## LaIr₂In₂ (space group I4/mmm, No. 139), (100) surface, 4.3 Å thick film
BEEF-vdW results
theoretical bandgap: 0.0 eV

## Pd₂NiSb₆ (space group P3̄1m, No. 162), (101̄0) surface, 22.9 Å thick film
WC results
electronic DOS in a window of about ±0.2 eV centered on the Fermi energy: 0.507 states/eV per atom